DFT results

PBEsol run on Sr2YBiO2Te3 [Cm] finished: effective mass of electrons = 0.59 m0
HSE06 run on tetragonal BAl4P4As [I-4, #82] finished: effective mass of electrons = 0.31 m0
PBEsol run on rhombohedral Ag3GeF7 [R3m, #160], +3% [11-20] uniaxial strain finished: effective mass of electrons = 0.44 m0
PBEsol run on tetragonal Ba2SrHf3O9 [P4/mmm, #123] finished: effective mass of electrons = 0.46 m0
rVV10 run on C22H18B2 [P21/c], at 4 GPa finished: effective mass of electrons = 1.45 m0
HSE06+D3 run on triclinic C2H7N3O2 [P-1, #2], (010) in-plane biaxial strain of +2.4%, no out-of-plane cell relaxation finished: effective mass of electrons = 3.47 m0
MS2 run on monoclinic GeH2F2 [C2/m, #12] finished: effective mass of electrons = 0.94 m0
LMBJ run on Ag2ZnGeSSe3 [Cm] finished: effective mass of electrons = 0.20 m0